With r2SCAN shifted to the HSE06 gap, we obtain for Pb2HgNpO8 (Cmmm) a static refractive index n(0) of 2.40, a high-frequency relative permittivity of 5.76, an index of refraction at 589 nm of 2.70, a Δn (long-wavelength limit) of 0.201, a birefringence at 589 nm of 0.512 and a direct optical absorption onset E_onset at 1 μm⁻¹ of 2.24 eV.
With r2SCAN+rVV10 shifted to the HSE06 gap, we obtain for tetragonal Cs₃Ge₂Br₅Cl₂ (I4/mmm, #139) a static refractive index n(0) of 2.30, a high-frequency relative permittivity of 5.31, an index of refraction at 589 nm of 2.71, a Δn (long-wavelength limit) of 0.389, a birefringence at 589 nm of 0.775 and a direct optical absorption onset E_onset at 1 μm⁻¹ of 1.41 eV.
Calculations on tetragonal SnCs₂IBr₅ (I4mm, #107) with r2SCAN+rVV10 shifted to the HSE06 gap yield a static refractive index n(0) of 1.94, a high-frequency relative permittivity of 3.77, an index of refraction at 589 nm of 2.07, a Δn (long-wavelength limit) of 0.053, a birefringence at 589 nm of 0.167 and a direct optical absorption onset E_onset at 1 μm⁻¹ of 2.18 eV.
Calculations on SrBi4S7 (Cm) with r2SCAN shifted to the HSE06 gap with spin–orbit coupling yield a static refractive index n(0) of 3.32, a high-frequency relative permittivity of 11.0, an index of refraction at 589 nm of 4.09, a Δn (long-wavelength limit) of 0.277, a birefringence at 589 nm of 0.508 and a direct optical absorption onset E_onset at 1 μm⁻¹ of 1.35 eV.
With r2SCAN+U shifted to the HSE06 gap, we obtain for orthorhombic TiRbF₄ (Cmcm, #63) a static refractive index n(0) of 1.46, a high-frequency relative permittivity of 2.14, an index of refraction at 589 nm of 1.47, a Δn (long-wavelength limit) of 0.044, a birefringence at 589 nm of 0.046 and an Abbe number V_d of 65.
Calculations on trigonal ZnS (P3m1, #156) with r2SCAN shifted to the HSE06 gap yield a static refractive index n(0) of 2.28, a high-frequency relative permittivity of 5.21, an index of refraction at 589 nm of 2.37, a Δn (long-wavelength limit) of 0.003, a birefringence at 589 nm of 0.004 and an Abbe number V_d of 20. Experimentally, ZnS (cubic) has a refractive index of 2.368 (wavelength not clearly stated). Experimentally, ZnS (phase not stated) has an electronic permittivity of 5.14 (298 K). Experimentally, ZnS (wurtzite, P63mc) has a size of the birefringence of 0.004 (single crystal, at 1400 nm).
Calculations on Ba3PbO4 (C2/m) with r2SCAN shifted to the HSE06 gap yield a static refractive index n(0) of 2.10, a high-frequency relative permittivity of 4.39, an index of refraction at 589 nm of 2.18, a Δn (long-wavelength limit) of 0.027, a birefringence at 589 nm of 0.032 and an Abbe number V_d of 18.
With r2SCAN shifted to the HSE06 gap, we obtain for monoclinic RhCa₂SbO₆ (P2₁/c, #14) a static refractive index n(0) of 2.22, a high-frequency relative permittivity of 4.91, an index of refraction at 589 nm of 2.34, a Δn (long-wavelength limit) of 0.018, a birefringence at 589 nm of 0.029 and a direct optical absorption onset E_onset at 1 μm⁻¹ of 2.75 eV.